Calculated properties

- GdRu2Ge2 (No. 139), biaxially strained by +1% in the (001) plane: PBEsol perpendicular strain ε_⊥ along the (001) normal -0.966 %
- MnFeNi2 (No. 119), biaxially strained by +1.2% in the (001) plane: PBEsol (remark: not the ground state) perpendicular strain ε_⊥ along the (001) normal -1.477 %
- HfZrTiSiO8 (No. 119), biaxially strained by -0.8% in the (001) plane: PBE perpendicular strain ε_⊥ along the (001) normal 0.554 %
- ordered ZnS0.5Se0.5 (No. 115), biaxially strained by +2% in the (001) plane: PBE perpendicular strain ε_⊥ along the (001) normal -2.290 %
- HfZrSi2O8 (I-4m2), -1.5% biaxial strain in the (001) plane: LDA perpendicular strain ε_⊥ along the (001) normal 1.019 %
- Sr2MoCrO6 (P4/mmm), -1% biaxial strain in the (001) plane: LDA (remark: not the ground state) perpendicular strain ε_⊥ along the (001) normal 0.694 %
- dysprosium oxytelluride (Dy2O2Te) (No. 139), biaxially strained by +1.5% in the (001) plane: PBE perpendicular strain ε_⊥ along the (001) normal -1.039 %
- W2CrAlN2 (P4mm), -0.5% biaxial strain in the (001) plane: PBEsol perpendicular strain ε_⊥ along the (001) normal 0.945 %